[PBEsol+DMFT] B11 CuTi, -1.5% biaxial strain in the (110) plane: computed band gap E_g = 0.00 eV